DFT results

formula & symmetry & method & isotropic shear modulus μ (Hill approximation) [GPa] & VRH-averaged elastic modulus E [GPa] & elastic stiffness coefficient c$_{11}$ [GPa] & elastic stiffness coefficient c$_{12}$ [GPa] & elastic stiffness coefficient c$_{13}$ [GPa] & elastic stiffness coefficient c$_{33}$ [GPa] \\
\hline
Mn3Co4Pt & P-4m2 & SevenNet-0 (machine-learned potential) & 39.50 & 107.1 & 147.2 & 120.1 & 108.0 & 143.4 \\
MnAgGa2Te4 & I-42m & PET-OMat-S (machine-learned potential) & 11.17 & 30.28 & 47.28 & 26.60 & 30.80 & 44.20 \\